Within r2SCAN, Al at the W Σ3 (111) symmetric tilt GB with [1-10] tilt axis (bcc) (substituting for W 2.9 Å from the boundary plane, one solute atom per 0.70 nm²) (remark: this method missed its lab check) is found to have an energy change on moving the solute from a substitutional site in bulk W to the segregation site of 0.10 eV.